[r2SCAN meta-GGA] MnPd3Ga2 (P4/mmm): net magnetic moment μ = 0.74 μ_B/atom
[DFT (PBEsol)] Ca4FeO5 (No. 87): net magnetic moment μ = 0.40 μ_B/atom
[HSE06 hybrid DFT] FeIr2Pd (No. 160): net magnetic moment μ = 0.77 μ_B/atom
[PBEsol+SOC] Fe4Pt3Ni (P4/mmm), (110) surface, 3.8 Å film: net magnetic moment μ = 1.75 μ_B/atom